DFT results

PBE run on Ge2SiN4 in R3m, In substituting for Si (6-fold site), 1 in 4 (remark: doubtful: the moment doesn't fit the electron count, so bands are partly filled on this k-mesh) finished: M_tot per cell = 0.553 Bohr magnetons, largest local spin magnetic moment μ_spin = 0.032 Bohr magnetons
r²SCAN run on manganese tin oxide (MnSnO3) in R3c, Bi_Sn defect, site fraction 1/8 finished: M_tot per cell = 0.979 Bohr magnetons, largest local spin magnetic moment μ_spin = 4.077 Bohr magnetons
PW91 run on NaAlI4 in Pnma, neutral I vacancy (site 1 of 3), 24-atom cell finished: M_tot per cell = 1 Bohr magnetons, largest local spin magnetic moment μ_spin = 0.208 Bohr magnetons
PBE run on tetragonal Zn2TiO4, Ga_Zn defect (4-fold site), site fraction 1/8 (remark: doubtful) finished: M_tot per cell = 0.926 Bohr magnetons, largest local spin magnetic moment μ_spin = 0.322 Bohr magnetons